{"formula": "monoclinic LaYTl2Te2S2", "sg": "P2/m, no. 10", "xc": "vdW-DF-cx", "remark": "doubtful: it includes the strain energy of another functional's geometry", "mixing energy relative to LaYTl2S4 and LaYTl2Te4 in the P2/m structure [meV/atom]": 84.37}